Computed values

DFT-HSE06 gives orthorhombic Mn2SiO4 (Pnma) a magnetic moment per atom of 0.0 μB/atom.

DFT-r2SCAN gives the (01-12) surface of trigonal Ti3NbAl2 (P-3m1) a work function φ of 4.1 eV.

DFT-HSE06 predicts that Ba3NiO4 (R-3c) (remark: the magnetic order is undecided) has a largest atom-resolved magnetic moment of 1.49 Bohr magnetons, a magnetic polarization J of 0.00 T and an energetic preference for ferromagnetism over the lowest-lying alternative ordering of 0.0 meV per magnetic atom.

r2SCAN+rVV10 predicts that the (10-1) surface of monoclinic Bi2InSe4I (C2/m) has a surface energy of 0.2 J/m^2.

r2SCAN+rVV10 gives tetragonal Zn2SnS4 (I-42m) a mean atomic volume of 22 A^3/atom.

DFT-r2SCAN predicts that monoclinic Li8La4TiNb7O28 (Cm) has an E_form of -3.0 eV per atom.

DFT-r2SCAN predicts that tetragonal Hf2TaGe2 (P4/mbm) has a bulk modulus B of 165 GPa.

PBEsol+DMFT at 600 K gives MnF3 (C2/c) a proportion of states on the magnetic ions at that gap's poorer edge of 77 %.

QSGW with the vertex predicts that monoclinic LaSb5O9 (Cm) has a fundamental gap from vertex-corrected quasiparticle self-consistent GW of 4.08 eV and a smallest direct gap in vertex-corrected quasiparticle self-consistent GW of 4.52 eV.

r2SCAN+U, quasi-harmonic to first order gives rhombohedral NiPtF6 (R-3) a directionally averaged coefficient of linear thermal expansion αL at 300 K from r2SCAN+U of 16.2 ppm/°C, a r2SCAN+U mean CLTE, 300 K to 1000 K of 18.2 ppm/°C, a thermodynamic Grüneisen parameter at 300 K from r2SCAN with a Hubbard U correction of 0.75 and a r2SCAN+U thermal pressure coefficient at 300 K of 2.07 MPa/K.

DFT-r2SCAN predicts that the (310) surface of orthorhombic Hf3Zn5 (Cmcm) has a work function φ of 4.3 eV.

When KO2 (I4/mmm) is measured, the density is 2.1 g/cm³. DFT-r2SCAN gives orthorhombic KO2 (Immm) a crystal density of 2.34 g/cm^3, an energy relative to competing phases of -63 meV per atom and a crystal binding energy relative to isolated atoms of 3.12 eV per atom.